When an O vacancy near the interface of amorphous Al2O3 on bixbyite In2O3(001) (3.0 Å into the amorphous Al2O3 from interface 1, at a site bonded to 3 Al) is calculated with r²SCAN (remark: one site in one model; shallow levels aren't counted; a lower structure may be missing), the most stable charge state from the valence-band maximum to the conduction-band minimum of bixbyite In2O3 is 2 e.